Computed values

According to DFT (r2SCAN), Ti3N2 (titanium nitride) (C2/m) has a computed band gap of 0.00 eV.
At the an optimally tuned hybrid (PBE-based) level, Rb3AuSe2 (rubidium gold selenide) (R-3c) shows an optimally tuned αSR of 40.6 % and a Wannier function spread (tuning orbital) of 3.10 Å².